With rev-vdW-DF2, we obtain for Pt2ZnSn (F-43m) (under 4 GPa pressure) a volume of 16.8 Å³/atom.